{"compound": "single Ni-for-Ti substitution in the uppermost atomic plane of Ti(0001)", "method": "rev-vdW-DF2", "remark": "magnetic, but relaxed without spin", "height h of Ni above the top atoms of the bare surface [Å]": -0.30, "off-site displacement of Ni [Å]": 0.56, "nearest Ni–Ti separation [Å]": 2.45, "atoms-in-molecules (AIM) charge of nickel [e]": -1.38, "largest shift in a host atom's position [Å]": 0.11}